According to PBE+D3(BJ), S8 Sn1 W3 in P-6m2, no. 187 has a formation energy of -0.68 eV/atom.
According to MACE-MPA-0 (machine-learned potential), Ag2 Au7 Sn3 in P3m1, no. 156 has a formation energy of -0.04 eV/atom.
At the LDA level, beta-quartz silicon dioxide (remark: doubtful: it includes the strain energy of another functional's geometry) shows a formation energy of -3.03 eV/atom. Experiment gives SiO2 (phase not stated) a formation enthalpy of -911 kJ/mol (298 K, crystalline).
According to MACE-MPA-0 (machine-learned potential), Ge3 N8 Si3 in R3, no. 146 has a formation energy of -0.51 eV/atom.